First-principles data

[PBEsol on r2SCAN geometries] W(001)/o-Hf0.5Zr0.5O2/W(001) capacitor, model's only W atom bonded to 13 W and one Zr in the electrode in a stack (remark: atoms' shifts narrowly missed their lab check; one small model of the interface): initial-state W 4f core-level shift relative to the average line inside the electrode = -0.02 eV
[PBEsol on r2SCAN geometries] W(110)/m-HfO2(010)/W(110) stack with 5.6 extra O atoms per nm², model's only W atom bonded to eight W and one O in the electrode in a stack (remark: atoms' shifts narrowly missed their lab check; one small model of the interface): initial-state W 4f core-level shift relative to the average line inside the electrode = -0.08 eV